DFT results

formula & symmetry & system & method & volume per atom [Å³/atom] \\
\hline
Sn$_{2}$PN$_{3}$ & P2$_{1}$, #4 & - & r²SCAN & 13 \\
HfVSe$_{3}$Te & Pm, #6 & spins alternating (001) planes & rev-vdW-DF2 & 24 \\